(101)-oriented α-cristobalite SiO₂ with a single-silanol surface concentration of 4.9 × 10¹⁴ cm⁻², Ti atom (in C12H21O5Ti; bonded to 2 O and 3 C, and to O of the surface) of the adsorbed product of the step O-Ti(C5Me5)(OMe)2* + O3 → O-Ti(OMe)2(C5Me5O3)* (earlier: Ti(C5Me5)(OMe)3 binds at O-H and loses OMe as MeOH), adsorption density 0.61 nm⁻² by PBEsol ΔSCF on r2SCAN+rVV10 geometries (remark: its lab check passed, but had no case like this; its calibration, in a metal, may not carry over; the product may have lower forms; less sure for a transition metal in a compound) -> core-level Ti 2p3/2 binding energy (from the vacuum level of the adsorbate-free surface, calibrated to one measured line) 462.09 eV
hydroxylated anatase TiO2(001), with 4.7 terminal OH per nm², Ti atom (in Br3Ti; bonded to 3 Br, and to 2 O of the surface) of the adsorbed product of the step O-H* + TiBr4 → O-TiBr3* + HBr, coverage 0.78 per nm² by PBEsol ΔSCF on r2SCAN+rVV10 geometries (remark: its lab check passed, but had no case like this; the real surface's full reconstruction is left out; its calibration, in a metal, may not carry over; the product may have lower forms; less sure for a transition metal in a compound) -> core-level Ti 2p3/2 binding energy (from the vacuum level of the adsorbate-free surface, calibrated to one measured line) 462.60 eV